DFT results

Q: What does the study of a defect (r²SCAN+rVV10, against HSE06's band edges) give for Ge replacing As in beta-As$_2$Mg$_3$?
A: The defect's formation energy in mid-gap, under the growth that favours it is 0.51 eV.

Task: estimate the r2SCAN result for Ni31Ga (I4/mmm).
Answer: density 9.25 g/cm³, energy above competing phases 9 meV/atom, cohesive energy 4.62 eV/atom and states at Fermi level 1.23 per eV per atom

Task: estimate the RPBE result for the (111) surface of Ni2B (I4/mcm) (no spin).
Answer: work function 4.74 eV

Task: estimate the r2SCAN result for monoclinic MoO2 (P21/c).
Answer: bulk modulus 279 GPa

Task: estimate the G₀W₀@r²SCAN result for Al2GeTe (I-42d) (start: r²SCAN).
Answer: least direct gap by G0W0 from r2SCAN 1.88 eV and excess of the least direct gap over the band gap by G0W0 from r2SCAN 0.00 eV

Q: What does r2SCAN give for HgMg$_5$O$_6$ (C2/m)?
A: The volume is 10.2 Å³ per atom.

Task: estimate the r²SCANh result for Ba$_{16}$HfO$_{48}$Ti$_3$Zr$_{12}$ (I4mm).
Answer: theoretical band gap 4.02 eV

Q: What does r²SCAN+D4 give for TbB (Cmcm)?
A: The density is 7.69 g/cm³, the energy above competing phases is 4 meV/atom and the states at Fermi level is 0.61 per eV per atom.